Simulation summary

* Ga2SbS4 in I4/m, (100) surface, 14.4 Å film: r2SCAN meta-GGA work function Φ 5.7 eV
* RhIr2Fe, (100) thin film, thickness ≈ 8 Å, indexed as {110} in the underlying tetragonal cell, Ru substituted for the outermost Fe: PBEsol+DMFT maximum long-time d-shell magnetic moment in the paramagnetic phase 1.721 μ_B, highest instantaneous on-site magnetic moment of the d electrons 2.366 μ_B, m*/m_band 1.819
* Sc4Ni2ZnGa in R-3m, Pt substituting for Ni, 1 in 8: HSE06 hybrid DFT N(E) within ~0.4 eV of EF 0.494 states/eV per atom
* In2ZnAg9 in No. 123, substitutional Au on the In site (Au_In), 1/4 substitution: OFR2 N(E) within ~0.4 eV of EF 0.290 states/eV per atom
* Pt5NiGeSi2 in Cm, neutral Pt vacancy (11-fold site), 27-atom cell: HSE12s N(E) within ~0.4 eV of EF 0.172 states/eV per atom
* Co6HfAs4 in No. 187: DFT-LDA N(E) within ~0.4 eV of EF 0.743 states/eV per atom
* Fe6ScGe4 (0001) surface in No. 166, 19.6 Å thick: PBEsol+DMFT (remark: not the ground state) maximum long-time d-shell magnetic moment in the paramagnetic phase 1.922 μ_B, highest instantaneous on-site magnetic moment of the d electrons 2.430 μ_B, m*/m_band 3.981
* NiSrGe3 in No. 107, substitutional Fe on the Ni site (Fe_Ni), 1/5 substitution: r2SCAN meta-GGA N(E) within ~0.4 eV of EF 0.362 states/eV per atom
* In6GaN7 in Imm2, neutral Ga interstitial, 28-atom cell, from the pure elements: SCAN+rVV10 (remark: doubtful: it includes the strain energy of another functional's geometry) formation energy E_f 4.3 eV
* IrScY (001) surface in No. 62, 8.6 Å thick: r2SCAN meta-GGA E_surf 1.2 J/m^2
* AuCs5As2 (11-20) surface in No. 166, 15.3 Å thick: vdW-DF3-opt2 computed bandgap energy 0.0 eV
* AlPt2LaSi in No. 129: GGA-PBEsol N(E) within ~0.4 eV of EF 0.682 states/eV per atom
* AgSbS2 in No. 2, neutral antisite Ag on the S sublattice (Ag_S) (next to 2 Ag and 1 Sb), pure-element reservoirs, 32-atom supercell: GGA-PBEsol formation energy E_f 2.2 eV
* CuLaMgP2 (11-20) surface in No. 156, 8.2 Å thick: r2SCAN meta-GGA E_surf 1.0 J/m^2
* BiIrSr2O6 in No. 2: MACE-MPA-0 (machine-learned potential) (remark: not the ground state; doubtful) average volume per atom 15 Å³ per atom
* GaSb, substitutional Te on the Ga site (Te_Ga), 1/16 substitution: BEEF-vdW (remark: doubtful) ΔE_sub 1.8 eV